Simulation summary

compound & system & method & remark & stable charge across the gap of Si [e] \\
\hline
Si dangling bond (backed by three O) with added OH near the interface of SiO2 on Si(001) & at a depth of 3.1 Å in amorphous SiO$_2$ from interface 1 & r2SCAN meta-GGA & one site in one model; shallow levels aren't counted; a lower structure may be missing & 0.00 \\